| compound | symmetry | system | theory | computed band gap E_g [eV] |
|---|---|---|---|---|
| ordered LiLuPdSn₀.₅Si₀.₅ | R3m, #160 | on the lattice of Li2Lu2Pd2SiGe | SCAN0 | 1.46 |